ordered Ta₀.₂₅Nb₀.₇₅Co (space group No. 107)
functional: N12
remark: doubtful: it includes the strain energy of another functional's geometry
formation energy: -0.10 eV/atom

B₄SbAsP₂ (space group No. 6), 1 + 1 superlattice
functional: PET-OMat-S (machine-learned potential)
formation energy: -0.03 eV/atom